Computed values

DFT (PBEsol) predicts that Sn at the Σ17 (530)[001] symmetric tilt grain boundary in bcc Mo (one solute atom per 0.87 nm²) (remark: only its sign in r2SCAN was checked against measurements) has a Rice-Wang change in work of separation per solute atom, solute left in its as-cleaved position (negative if embrittling) of -1.39 eV.
r2SCAN meta-GGA gives Mn-doped Σ3 (112)[1-10] symmetric tilt grain boundary of fcc Cu (one solute atom per 0.63 nm²) (remark: only its sign was checked against measurements) a change in Griffith work of interfacial separation per solute atom (Rice-Wang, negative if embrittling), solute at the energetically preferred site on either fracture surface of 0.02 eV and a change in ideal work of separation per area, solute in its most stable free-surface site on either side of 0.01 J m-2.